First-principles data

We ran DFT-PBEsol on ZrS₂ (Fm3̄m, no. 225) and found that its ΔE_f is -1.34 eV/atom. Measurements on ZrS2 (hexagonal, P-3m1) find a formation enthalpy of -577.4 kJ/mol (298 K). When rutile TiO₂ (P4₂/mnm, no. 136) is calculated with DFT-PBEsol, the ΔE_f is -3.14 eV/atom. When it is measured, the formation enthalpy is -944.75 kJ/mol, or -3.2639 eV/atom (rutile, 298.15 K, oxygen combustion calorimetry).